Relaxed structures from a DFT study of interstitial H next to interstitial H in SnO (P4/nmm)

They can include metastable forms, forms that only their symmetry keeps from distorting, and reference structures, such as a clean host or a free molecule. Many lattices were held, and may come from another functional. Learned potentials proposed many of the starting structures, and made any amorphous part.

A supercell with the defect (2 H, 36 O and 36 Sn atoms, charge +2), relaxed in r2SCAN:
74
Lattice="-3.8079 3.8079 -9.8774 11.4238 0 0 -3.8079 -11.4238 0" pbc="T T T"
O 4.647 -4.709 -9.865
O -2.645 -1.134 -9.874
O -4.756 -6.537 -9.797
O -4.773 -2.88 -9.781
O 2.781 -2.646 -9.836
O 2.822 0.93 -9.841
O -2.813 2.929 -9.829
O 1.493 -4.782 -9.082
Sn 4.81 0.875 -8.751
Sn 0.97 -6.983 -8.651
Sn 4.737 -6.661 -8.674
Sn -2.805 -6.613 -8.72
Sn -2.944 -2.897 -8.694
Sn 4.695 -2.771 -8.708
Sn 0.956 -2.587 -8.682
Sn -2.78 0.989 -8.706
Sn 0.919 1.022 -8.746
H 2.136 -4.797 -8.332
Sn -0.97 -8.57 -6.088
Sn 2.908 -8.598 -6.113
Sn -4.763 -8.549 -6.089
Sn 6.679 -4.731 -6.073
Sn -0.946 -0.957 -6.085
Sn 6.714 -0.98 -6.075
Sn 2.821 -0.928 -6.076
Sn -0.884 -4.784 -6.05
Sn 2.855 -4.739 -6.002
O 0.989 -8.611 -5.011
O 2.88 -6.686 -4.972
O -2.822 -4.77 -4.955
O 4.771 -0.938 -4.977
O 6.711 0.917 -4.955
O -0.958 0.968 -4.969
O 4.789 -8.563 -4.903
O -2.888 -8.535 -4.927
O -0.922 -6.701 -4.889
O 6.643 -6.609 -4.937
O 4.737 -4.724 -4.932
O -0.902 -2.881 -4.919
O 6.67 -2.865 -4.893
O 2.838 -2.813 -4.926
O -2.824 -1.003 -4.906
O 0.941 -0.923 -4.902
O 2.829 0.971 -4.911
O 1 -4.792 -4.822
Sn -2.856 -6.651 -3.78
Sn 0.993 -6.732 -3.784
Sn 4.768 -6.652 -3.819
Sn -2.812 -2.881 -3.764
Sn 4.761 -2.816 -3.782
Sn 4.768 0.946 -3.842
Sn 8.6 0.928 -3.782
Sn 0.918 0.977 -3.777
Sn 0.954 -2.828 -3.746
Sn 2.663 -8.843 -1.438
H 4.109 -6.807 -1.291
Sn 2.829 -4.508 -1.305
Sn -0.867 -4.789 -1.162
Sn 6.654 -4.692 -1.206
Sn -0.869 -1.003 -1.19
Sn 6.69 -1.025 -1.189
Sn 2.854 -0.803 -1.161
Sn -1.033 -8.538 -1.147
Sn 6.605 -8.609 -1.018
O 3.527 -7.024 -0.531
O 3.041 -10.449 -0.051
O 1.053 -8.513 -0.119
O 8.625 -4.734 -0.091
O 4.624 -4.626 -0.089
O 2.812 -2.727 -0.113
O 8.612 -1.135 -0.094
O 6.618 -10.601 -0.015
O -0.784 -2.94 -0.005
O 4.79 -0.856 -0.008

A supercell with the defect (2 H, 36 O and 36 Sn atoms, charge +2), relaxed in HSE06:
74
Lattice="-3.8079 3.8079 -9.8774 11.4238 0 0 -3.8079 -11.4238 0" pbc="T T T"
O 4.647 -4.712 -9.866
O -4.759 -6.539 -9.798
O -4.774 -2.88 -9.789
O 2.79 -2.631 -9.836
O 2.82 0.932 -9.837
O -2.81 2.928 -9.831
O 1.517 -4.782 -9.088
Sn 4.81 0.879 -8.754
Sn 0.975 -6.983 -8.659
Sn 4.737 -6.665 -8.682
Sn -2.818 -6.62 -8.719
Sn -2.952 -2.892 -8.703
Sn 4.697 -2.767 -8.717
Sn 0.969 -2.588 -8.692
Sn -2.782 0.998 -8.71
Sn 0.92 1.02 -8.75
H 2.152 -4.8 -8.341
Sn -4.765 -8.55 -6.079
Sn -0.971 -8.57 -6.078
Sn 2.906 -8.598 -6.1
Sn 6.673 -4.731 -6.062
Sn -0.946 -0.956 -6.084
Sn 6.708 -0.977 -6.067
Sn 2.823 -0.927 -6.069
Sn -0.891 -4.783 -6.048
Sn 2.859 -4.74 -5.994
O 0.987 -8.609 -5.006
O 2.881 -6.685 -4.968
O -2.826 -4.769 -4.953
O 4.768 -0.935 -4.974
O 6.709 0.916 -4.952
O -0.959 0.968 -4.968
O 4.788 -8.564 -4.902
O -2.891 -8.535 -4.926
O -0.926 -6.699 -4.89
O 6.64 -6.61 -4.934
O 4.736 -4.725 -4.926
O -0.904 -2.881 -4.925
O 6.667 -2.862 -4.894
O 2.838 -2.815 -4.928
O -2.825 -1.002 -4.913
O 0.941 -0.924 -4.906
O 2.827 0.971 -4.911
O 0.998 -4.793 -4.833
Sn -2.857 -6.651 -3.787
Sn 0.989 -6.726 -3.792
Sn 4.766 -6.654 -3.822
Sn -2.812 -2.878 -3.776
Sn 0.952 -2.83 -3.761
Sn 4.759 -2.815 -3.788
Sn 4.764 0.946 -3.845
Sn 8.599 0.926 -3.79
Sn 0.917 0.974 -3.786
Sn 2.659 -8.848 -1.419
H 4.101 -6.815 -1.294
Sn 2.83 -4.503 -1.295
Sn -0.866 -4.778 -1.158
Sn 6.658 -4.685 -1.198
Sn -0.87 -1.006 -1.187
Sn 6.688 -1.023 -1.179
Sn 2.854 -0.807 -1.156
Sn -1.032 -8.54 -1.142
Sn 6.615 -8.619 -1.019
O 3.537 -7.036 -0.528
O 1.051 -8.517 -0.113
O 8.631 -4.723 -0.088
O 4.621 -4.625 -0.087
O 2.809 -2.728 -0.111
O 8.612 -1.137 -0.094
O 6.62 -10.608 -0.022
O 3.045 -10.451 -0.045
O 1.163 -4.947 -0.001
O -0.778 -2.935 -0.003
O 4.786 -0.856 -0.005

A supercell with the defect (2 H, 36 O and 36 Sn atoms, charge +2), relaxed in PBEsol:
74
Lattice="-3.8079 3.8079 -9.8774 11.4238 0 0 -3.8079 -11.4238 0" pbc="T T T"
O 4.648 -4.712 -9.87
O 2.777 -2.657 -9.85
O -2.647 -1.135 -9.862
O -4.748 -6.534 -9.799
O -4.775 -2.88 -9.773
O 2.827 0.934 -9.835
O -2.809 2.933 -9.829
O 1.475 -4.782 -9.06
Sn 4.738 -6.653 -8.669
Sn -2.798 -6.61 -8.711
Sn -2.946 -2.899 -8.672
Sn 4.691 -2.774 -8.702
Sn 0.948 -2.58 -8.686
Sn 4.814 0.879 -8.748
Sn -2.777 0.986 -8.7
Sn 0.916 1.021 -8.739
Sn 0.967 -6.994 -8.643
H 2.137 -4.796 -8.307
Sn -4.764 -8.556 -6.095
Sn -0.976 -8.571 -6.097
Sn 2.911 -8.594 -6.123
Sn -0.89 -4.787 -6.055
Sn 6.683 -4.729 -6.081
Sn -0.949 -0.956 -6.094
Sn 6.708 -0.983 -6.082
Sn 2.826 -0.932 -6.086
Sn 2.857 -4.742 -6.005
O 0.988 -8.604 -5.016
O 2.881 -6.685 -4.964
O 4.77 -0.942 -4.969
O 6.705 0.921 -4.963
O -0.961 0.963 -4.962
O 4.788 -8.563 -4.897
O -2.888 -8.543 -4.921
O -0.929 -6.702 -4.887
O 6.648 -6.613 -4.942
O -2.824 -4.768 -4.946
O 4.744 -4.727 -4.933
O -0.905 -2.877 -4.923
O 6.669 -2.866 -4.889
O 2.84 -2.82 -4.925
O -2.83 -1.003 -4.909
O 0.947 -0.925 -4.909
O 2.832 0.969 -4.917
O 0.996 -4.795 -4.822
Sn -2.858 -6.655 -3.767
Sn 0.989 -6.736 -3.775
Sn 4.774 -6.65 -3.813
Sn -2.812 -2.878 -3.754
Sn 4.76 -2.82 -3.768
Sn 4.767 0.95 -3.837
Sn 8.594 0.925 -3.773
Sn 0.921 0.97 -3.768
Sn 0.952 -2.829 -3.74
Sn 2.665 -8.84 -1.445
H 4.142 -6.801 -1.326
Sn 2.827 -4.521 -1.313
Sn -1.027 -8.535 -1.154
Sn -0.859 -4.794 -1.163
Sn 6.658 -4.685 -1.217
Sn -0.864 -1.001 -1.199
Sn 6.683 -1.023 -1.198
Sn 2.857 -0.802 -1.167
Sn 6.587 -8.602 -1.016
O 3.532 -7.001 -0.563
O 3.032 -10.455 -0.052
O 1.061 -8.5 -0.109
O 8.623 -4.737 -0.088
O 4.635 -4.618 -0.105
O 2.812 -2.731 -0.112
O 8.615 -1.134 -0.109
O 6.614 -10.598 -0.004
O -0.786 -2.936 -0.007
O 4.788 -0.862 -0.003

A supercell with the defect (2 H, 36 O and 36 Sn atoms, charge +2), relaxed in RPBE:
74
Lattice="-3.8079 3.8079 -9.8774 11.4238 0 0 -3.8079 -11.4238 0" pbc="T T T"
O -4.744 -6.515 -9.787
O 2.762 -2.663 -9.85
O -2.627 -1.163 -9.844
O 2.824 0.932 -9.81
O -2.814 2.95 -9.811
O -4.77 -2.893 -9.748
O 1.421 -4.783 -9.044
Sn -2.786 -6.598 -8.693
Sn 4.684 -2.786 -8.675
Sn 4.82 0.871 -8.721
Sn -2.773 0.983 -8.669
Sn 0.901 1.029 -8.712
Sn 0.961 -7.01 -8.624
Sn 4.733 -6.632 -8.642
Sn -2.931 -2.915 -8.627
Sn 0.938 -2.56 -8.645
H 2.107 -4.795 -8.326
Sn -4.769 -8.553 -6.123
Sn -0.982 -8.578 -6.127
Sn 2.927 -8.595 -6.148
Sn -0.879 -4.792 -6.085
Sn 6.684 -4.72 -6.113
Sn -0.951 -0.954 -6.124
Sn 6.713 -0.988 -6.106
Sn 2.823 -0.924 -6.108
Sn 2.855 -4.744 -6.026
O 0.993 -8.612 -5.039
O 2.888 -6.69 -4.962
O 6.652 -6.603 -4.957
O -2.814 -4.767 -4.957
O 4.77 -0.938 -4.974
O 6.718 0.917 -4.969
O -0.965 0.961 -4.97
O 4.796 -8.563 -4.883
O -2.898 -8.544 -4.923
O -0.928 -6.714 -4.891
O 4.744 -4.718 -4.942
O -0.894 -2.878 -4.936
O 6.673 -2.867 -4.88
O 2.833 -2.812 -4.933
O -2.824 -1.013 -4.911
O 0.943 -0.915 -4.91
O 2.83 0.974 -4.903
O 0.996 -4.804 -4.809
Sn 0.991 -6.748 -3.755
Sn 4.785 -6.64 -3.791
Sn 4.77 0.953 -3.821
Sn -2.858 -6.652 -3.75
Sn -2.8 -2.887 -3.733
Sn 0.952 -2.825 -3.719
Sn 4.757 -2.817 -3.746
Sn 8.6 0.916 -3.748
Sn 0.91 0.975 -3.741
Sn 2.687 -8.837 -1.476
H 4.167 -6.796 -1.288
Sn 2.82 -4.537 -1.337
Sn -1.021 -8.528 -1.175
Sn -0.845 -4.813 -1.174
Sn 6.656 -4.682 -1.232
Sn -0.856 -1 -1.221
Sn 6.682 -1.033 -1.221
Sn 2.849 -0.791 -1.185
Sn 6.565 -8.599 -1.05
O 3.516 -6.978 -0.568
O 3.042 -10.463 -0.064
O 1.086 -8.492 -0.114
O 8.626 -4.745 -0.087
O 4.625 -4.612 -0.101
O 2.797 -2.728 -0.125
O 8.623 -1.151 -0.121
O 6.599 -10.584 -0.01
O 8.443 -8.515 -0.013
O -0.768 -2.95 -0.009
O 4.783 -0.858 -0.003
